First-principles data

Crystal & Case & Theory & Remark & LTC at 300 K with the defect modelled solely by its mass difference ΔM [W/mK] \\
\hline
3C-SiC & titanium-for-carbon substitution, charge +2, Ti relaxed off the site, like an interstitial beside a vacancy, no free-carrier scattering, 1e20 defects/cm³ & PBEsol (partly with r²SCAN force constants) + T-matrix and Boltzmann transport & the same calculation in r2SCAN missed its lab check on dopants that give free carriers; may not be converged in the phonon mesh; from a small supercell, whose images affect the defect strongly & 285 \\